r2SCAN gives Co on In's site in bixbyite In2O3 (Ia-3) (S6-symmetric In site, charge +1, 1 unpaired electron) a shortest Co–O distance around Co (×6) of 1.95 Å and a Co–O stretching force constant for the 6 nearest O neighbors of 3.5 eV/Å².